## tetragonal MgTiAgIn (P4mm, #99)
r2SCAN results
computed bandgap energy: 0.00 eV

## tetragonal GaAl2N3 (I4/mmm, #139)
r2SCAN results
remark: without LO-TO splitting
highest Γ-point phonon frequency: 745 1/cm